Simulation summary

We ran GFN1-xTB (tight binding) on the Al_C defect (site 1 of 3) in GeSi12C3 (Cm) (1 in 6) and found that its density of states within about 0.4 eV of the Fermi level is 0.176 states/eV per atom.
We ran PET-OMat-S+D3(BJ) (machine-learned potential) on HfZrTi2Sn2S12 (P1) and found that its formation energy is -1.2 eV per atom.
We ran PBEsol on the neutral V_C defect in a sheet of CoC4N2H4Cl2 (26-atom cell) (remark: doubtful) and found that its electron affinity is 4.6 eV.
When Sc5Rh2Au (Fmmm) is calculated with r2SCAN, the density of states within about 0.4 eV of the Fermi level is 0.843 states/eV per atom.